Computed values

PET-MAD-S 1.6 (machine-learned potential) gives KYSTe (R3m) (remark: without LO-TO splitting) a highest zone-center phonon of 244 cm⁻¹.
r²SCAN predicts that the gold gallium aluminum antimonide AuGa4AlSb6 (P3m1) (remark: without LO-TO splitting) has a highest zone-center phonon of 315 cm⁻¹.
GGA-PBEsol gives HgInPTe (R3m) (+1.5% biaxial strain in the (10-10) plane) (remark: without LO-TO splitting) a highest zone-center phonon of 285 cm⁻¹.
r²SCAN gives Cd2PbS2Te (P3m1) (remark: without LO-TO splitting) a highest zone-center phonon of 279 cm⁻¹.
r2SCAN+D3(BJ) gives the lead cadmium iodide Pb2CdI6 (P-31m) (at 1.5 GPa) (remark: without LO-TO splitting) a highest zone-center phonon of 126 cm⁻¹.
EAM (force field) gives FeNi3Al4 intermetallic (P4/mmm) (-2.4% biaxial strain in the (100) plane) (remark: doubtful: this method may have relaxed the cell to another structure than the given one; without LO-TO splitting) a highest zone-center phonon of 274 cm⁻¹.
r²SCAN gives the barium strontium platinum iodide BaSrPtI (P2_1/m) (remark: without LO-TO splitting) a highest zone-center phonon of 134 cm⁻¹.
r²SCAN predicts that WCo (P4/mmm) (remark: without LO-TO splitting) has a highest zone-center phonon of 240 cm⁻¹.
GGA-PBEsol gives Ga4NP2As (Pm) (remark: without LO-TO splitting) a highest zone-center phonon of 550 cm⁻¹.
r²SCAN gives InAl3SbAs3 (P3m1) (on the lattice of GaAl3SbAs3) (remark: without LO-TO splitting) a highest zone-center phonon of 401 cm⁻¹.
PET-OMat-S (machine-learned potential) predicts that In2Al3P4Sb (R3m) (+1% biaxial strain in the (11-20) plane) (remark: without LO-TO splitting) has a highest zone-center phonon of 417 cm⁻¹.
SevenNet-l3i5 (machine-learned potential) predicts that K4AgCl5 (R-3m) (remark: without LO-TO splitting) has a highest zone-center phonon of 187 cm⁻¹.